According to HSE06, Au replacing Zn (Au_Zn) in sphalerite ZnTe (Δμ_i = 0 for all elements, relative to the elemental phases) (remark: not checked against measurements) has a defect formation energy at mid-gap of 1.15 eV, a stable charge state q at midgap E_F of -1 e, a charge-state 0 formation energy (E_F at the VB maximum) of 1.90 eV and a charge-state -1 formation energy (E_F at the VB maximum) of 2.31 eV.
According to r²SCAN with HSE06 band edges, Mo replacing Y (Mo_Y) in trigonal YOF (Δμ_i = 0 for all elements, relative to the elemental phases) (remark: not checked against measurements) has a defect formation energy at mid-gap of 6.48 eV and a stable charge state q at midgap E_F of 1 e.
At the r²SCAN+rVV10 with HSE06 band edges level, a Mo interstitial defect (Moᵢ) in 3R-InSe (Δμ_i = 0 for all elements, relative to the elemental phases) (remark: a lower state may be missing; not checked against measurements) shows a defect formation energy at mid-gap of 3.09 eV and a stable charge state q at midgap E_F of 2 e.
According to rev-vdW-DF2 with HSE06 band edges, a Na interstitial defect (Naᵢ) in paratellurite (TeO₂) (Δμ_i = 0 for all elements, relative to the elemental phases) (remark: a lower state may be missing; not checked against measurements) has a defect formation energy at mid-gap of -0.78 eV and a stable charge state q at midgap E_F of 1 e.
According to rev-vdW-DF2 with HSE06 band edges, B replacing N (B_N) in 2H-AlN (Δμ_i = 0 for all elements, relative to the elemental phases) (remark: not checked against measurements) has a defect formation energy at mid-gap of 7.33 eV and a stable charge state q at midgap E_F of 0.00 e.
At the rev-vdW-DF2 with HSE06 band edges level, Mg replacing Ge (Mg_Ge) in orthorhombic GeSe (Δμ_i = 0 for all elements, relative to the elemental phases) (remark: not checked against measurements) shows a defect formation energy at mid-gap of -1.21 eV and a stable charge state q at midgap E_F of 0.00 e.
At the r²SCAN with HSE06 band edges + a polaron self-interaction correction level, Ag replacing Ga (Ag_Ga) in wurtzite GaN (P6₃mc, no. 186) (Δμ_i = 0 for all elements, relative to the elemental phases) (remark: not checked against measurements) shows a defect formation energy at mid-gap of 5.89 eV and a stable charge state q at midgap E_F of -1 e.
At the rev-vdW-DF2 with HSE06 band edges level, a Na interstitial defect (Naᵢ) in wurtzite CdSe (P6₃mc, no. 186) (Δμ_i = 0 for all elements, relative to the elemental phases) (remark: a lower state may be missing; not checked against measurements) shows a defect formation energy at mid-gap of -1.32 eV and a stable charge state q at midgap E_F of 1 e.